We ran LDA on Ni5SbTe2 [I4/mmm] (remark: doubtful: it includes the strain energy of another functional's geometry) and found that its formation energy is -0.18 eV per atom. When monoclinic Zr₂Y₄C₅N [Cm, monoclinic] is calculated with HSE06, the formation energy is -0.55 eV per atom. We ran GGA-PBEsol on MgCd2HgSe4 [Amm2] and found that its formation energy is -0.63 eV per atom. We ran GGA-PBEsol on CdPo [F-43m] and found that its formation energy is -0.19 eV per atom.